| Formula | Space group | Case | Method | Remark | Result |
|---|---|---|---|---|---|
| Al/Ta co-doped tetragonal HfO2 (P42/nmc) with 6.25% Al and 6.25% Ta on the cation sites | - | 0% biaxial strain relative to the polar phase's (001) plane, lowest-energy orientation for this phase, one Hf28Al2Ta2O64 SQS cell | r²SCAN | not checked against measurements; the tetragonal cell is distorted, and is tetragonal only on average | shortest axis of the pseudocubic unit cell 4.991 Å; intermediate pseudocubic lattice constant 5.097 Å; long-axis lattice parameter of the pseudocubic cell 5.256 Å |
| Nb_Co defect 0.7 Å beneath the Si-terminated (111) surface of CoSi2 | - | - | r²SCAN+rVV10 on rescaled rev-vdW-DF2 geometries | the same calculation in rev-vdW-DF2 missed its lab check on pure metals; the thin clean slab is slightly more stable with its upper planes slid | Nb-on-Co substitutional formation energy E_form with chemical potentials from the elemental solids (Co ferromagnetic) 1.24 eV; energy of the impurity at this site relative to the same kind of site 3.8 Å deep (negative means more stable here) -0.63 eV |
| aqueous cleavage of the Al-F bond of [AlF(H2O)4-F]⁺ by F⁻ | - | with 3 extra explicit water molecules and 1 M etchant, route where the new group first attaches to the metal | B3LYP-D4/C-PCM | this method missed its lab check; ωB97M-V's barriers on metals are below measured ones | free energy difference at 25 °C between the two points that fix the ωB97M-V barrier (upper minus lower) 58.2 kJ/mol |
| amorphous In-Ga-Zn-O (In:Ga:Zn = 1:3:2) | - | Ga atom (neighbours O at 1.79, 1.81, 1.88 and 1.98 Å; nearest metal Ga at 2.90 Å; 2.81 Å from the defect) at interstitial H (charge +1; as a hydroxyl; nearest metals Zn at 2.4 Å, Zn at 2.5 Å, In at 2.6 Å, Ga at 2.6 Å and In at 2.7 Å) | HSE06 on r²SCAN geometries | such values missed their lab check; a learned potential made the glass | ⁷¹Ga C_Q 28.8 MHz; EFG asymmetry parameter η 0.28 |
| gas-phase reaction Pt(CH3)2(cod) → Pt(CH3)2 + cod | - | cod: 1,5-cyclooctadiene | optB88-vdW//PBE0-D3(BJ) | not checked against measurements | 298 K enthalpy of reaction 211.9 kJ/mol |
| Ag | Fm-3m, cubic | tensile loading in the [110] direction, uniaxial stress state | r²SCAN | - | interatomic distance for the most elongated Ag–Ag neighbor pair under 0% tensile strain 2.903 Å; interatomic distance for the most elongated Ag–Ag neighbor pair under 1% tensile strain 2.932 Å; interatomic distance for the most elongated Ag–Ag neighbor pair under 2.5% tensile strain 2.976 Å; interatomic distance for the most elongated Ag–Ag neighbor pair under 5% tensile strain 3.049 Å; interatomic distance for the most elongated Ag–Ag neighbor pair under 6.2% tensile strain 3.085 Å; interatomic distance for the most elongated Ag–Ag neighbor pair under 6.9% tensile strain 3.103 Å |
| α-cristobalite SiO2(101) with 4.9 single silanols per nm² | - | ordered monolayer of the aminosilane C15H35NOSi (O-H* + R-SiMe2(NMe2) → O-SiMe2R* + HNMe2, R = 11-hydroxyundecyl), 2.45 molecules per nm², 2 per cell | rev-vdW-DF2 | not checked against measurements | SAM formation energy per molecule vs the unfunctionalized surface and gas-phase precursor (negative if exothermic) -1.52 eV; ΔE_rxn per unit area (vs uncoated surface + gas, negative if exothermic) -3.7 eV/nm² |
| polar Pca2₁ phase of HfO2 with 18.8 cat.% Ti | - | unstressed, disorder represented by a single Hf26Ti6O64 quasirandom cell | PBEsol | not checked against measurements | orientationally averaged ε∞ 5.59 |
| gas-phase dissociation Ir(C5Me5)(CO)2⁻ → Ir(CO)2 + C5Me5⁻ | - | - | ωB97M-V//ωB97X-D3(BJ) | not checked against measurements; the ion is at best metastable; a dipole-bound anion wouldn't show in this basis | dissociation energy at 0 K 2.71 eV |
| gas-phase dissociation GaCl3(NCMe) → GaCl3 + MeCN | - | NCMe: acetonitrile | PBE0-D3(BJ)//ωB97X-D3(BJ) | not checked against measurements | BDE(0 K) 0.91 eV |
| amorphous-phase InGaZnO4 | - | In atom (bonded to 5 O; 3.18 Å from the defect) at an O vacancy holding two H (charge +2; as one H on metal and a hydroxyl; the missing O was bonded to 3 In and 1 Ga; nearest metals In at 2.1 Å, In at 2.2 Å, Ga at 2.3 Å, In at 2.4 Å and Ga at 3.4 Å) | LAK on r²SCAN geometries | such values missed their lab check, which had only other elements; a learned potential made the glass | ¹¹⁵In NQCC (C_Q) 188 MHz |
| a free-standing (100) film of 6 cation layers cut from β (C2/m) Ga2O3 | - | indexed on a 12.2 × 3.0 × 5.8 Å cell, 2×1 cell, with 2 HF taken up on each face per 35 Å² cell | r²SCAN+rVV10 | not checked against measurements | surface stress f along the 6.08 Å cell axis (f > 0 for tension) -0.54 N/m; surface stress component perpendicular to the 6.08 Å axis (positive in tension) 0.55 N/m; absolute off-diagonal component of the surface stress tensor, with one axis along the 6.08 Å cell edge 0.01 N/m |
| SiO2 on the (0001) and (000-1) surfaces of 4H-SiC | - | C atom (bonded to 1 F at 1.33 Å and 3 Si at 1.99 to 2.03 Å; bonded to the added F; 0.4 Å into the amorphous SiO2 from the interface at the Si face (0001) of 4H-SiC) at a C dangling bond (backed by three Si, a C adatom over a second-layer C) with added F (charge 0; 1.1 Å into the amorphous SiO2 from the interface at the Si face (0001) of 4H-SiC) in a stack | PBEsol ΔSCF on HSE06 geometries | atoms' shifts narrowly missed their lab check; one small model of the interface | C 1s core-level shift relative to the same atom in the defect-free structure 2.01 eV; initial-state C 1s binding energy shift relative to the same atom in the defect-free structure 2.04 eV; final-state (screening) contribution to the C 1s binding energy shift relative to the same atom in the defect-free structure -0.03 eV |
| the gas-phase reaction ZnCl(OiPr) → ZnCl(OH) + propene | - | - | CCSD(T)//PBE0-D3(BJ) | not checked against measurements | molar enthalpy of reaction, Δ_rH_m, at 298 K 60.5 kJ/mol |
| H2S adsorbed on bare hexagonal La2O3(0001) | - | coverage 0.83 per nm², intact | r²SCAN+rVV10 | at best metastable, as a reacted form is lower in r2SCAN+rVV10 | shortest S_ads–La_surf bond distance 3.30 Å; shortest H-bond distance r(H···O), adsorbate S-H donor 2.07 Å; largest change in S-H bond length on adsorption 0.023 Å |
| gas-phase dissociative ionization e⁻ + BCl2(NEtMe) → BCl2⁺ + NEtMe + 2 e⁻ | - | - | r²SCAN-D4//ωB97X-D3(BJ) | not checked against measurements | minimum energy thermochemically required for the reaction at 0 K 12.41 eV |
| the reactant complex of the gas-phase reaction WCl5 + Si(NH2)(OSiH3)3 → W(NH2)Cl4 + SiCl(OSiH3)3 | - | doublet; second reactant: a molecular model of an amino group on oxide; surface modeled: silicon oxynitride | ωB97X-D3(BJ) | - | W-Cl bond length (bond that breaks during the reaction) 2.34 Å; W–Cl Mayer BO (bond cleaved in the reaction) 0.97; Si-N bond length (bond that breaks during the reaction) 1.78 Å; Si–N Mayer BO (bond cleaved in the reaction) 0.98; W–N separation for the bond created by the reaction 2.26 Å; Mayer bond order of the W–N bond formed in the reaction 0.49 |
| η-MgZn2 | P63/mmc | r2SCAN structure | HSE06 + Boltzmann transport with a constant mean free path | the same calculation in r2SCAN missed its lab check; a component's sign depends on the scattering that is assumed | low-field ordinary Hall constant at 295 K for a field applied along the a direction (positive if hole-like) 5.72 ×10⁻¹⁰ m³/C; ordinary weak-field Hall coefficient at 295 K with the field along the c axis (negative for electron-like carriers) -1.75 ×10⁻¹⁰ m³/C; low-field ordinary Hall constant at 295 K, averaged over field directions (positive if hole-like) 3.23 ×10⁻¹⁰ m³/C |
| HF attack on Si(OH)3-CH2SiH3 (a cluster representing SiC or SiCO) in water leading to Si–C cleavage | - | 3 additional explicit water molecules, 1 M etchant, dissociative pathway | LC-ωPBE-D3(BJ)/SMD//B3LYP-D4 | this method missed its lab check; in ωB97M-V/SMD it lies below a neighboring minimum, so is no barrier from that side | ΔG_TS2 relative to the free reactants (Si-C breaking with H transfer, T = 25 °C) 157.5 kJ/mol |
| wurtzite Al0.75Sc0.25N with 8.33% B on the cation sublattice | - | film orientation (0001), biaxial strain -1%, one Al32Sc12B4N48 SQS, switching path: uniform, via layered hexagonal | HSE06 on r²SCAN+rVV10 geometries | - | theoretical band gap (at the transition state) 2.99 eV |
| amorphous Ga-Zn oxide (Ga:Zn = 2:1) | - | Ga atom (with a share of the trapped electrons; neighbours O at 1.87, 1.89 and 1.97 Å; nearest metal Ga at 2.38 Å; 3.97 Å from the defect) at interstitial H (charge -1; as a hydroxyl; nearest metals Ga at 2.4 Å, Ga at 2.4 Å, Ga at 2.5 Å, Ga at 2.5 Å and Ga at 2.6 Å) | HSE06 ΔSCF on r²SCAN geometries | not checked against measurements; a learned potential made the glass; metals trap two of the electrons, and in HSE06 such forms are almost never as stable as charge +1; without the cell's charged background, about 0.2 eV higher per unit of positive charge | ΔEB(Ga 2p) with respect to the pristine-film Ga average -0.46 eV |
| gas-phase dissociation SnMeEt → SnEt + CH3 | - | - | B2GP-PLYP-D3(BJ)//ωB97X-D3(BJ) | not checked against measurements | BDE(0 K) 2.32 eV |
| isolated neutral Zn–Re atom pair | - | lowest state found, referenced to the free atoms | scalar-relativistic LDA | not checked against measurements | potential energy of interaction with the atoms 0.35 Å apart 7858.3 eV; potential energy of interaction with the atoms 0.4 Å apart 5307.2 eV; potential energy of interaction with the atoms 0.45 Å apart 3716.0 eV; potential energy of interaction with the atoms 0.5 Å apart 2668.7 eV; potential energy of interaction with the atoms 0.6 Å apart 1415.1 eV; potential energy of interaction with the atoms 0.7 Å apart 767.2 eV |
| amorphous In-Ga oxide (In:Ga = 2:1) | - | In atom (bonded to 6 O; 3.99 Å from the defect) at an O vacancy (charge 0; the missing O was bonded to 1 In and 2 Ga; nearest metals Ga at 2.0 Å, In at 2.1 Å, Ga at 2.3 Å, In at 2.4 Å and In at 3.2 Å) | r²SCAN | not checked against measurements; a learned potential made the glass; with the core hole its sign may differ | In 1s binding energy shift without final-state effects, relative to the In average in the defect-free film -0.44 eV; change in the atom's initial-state In 1s binding energy on introducing the defect 0.00 eV |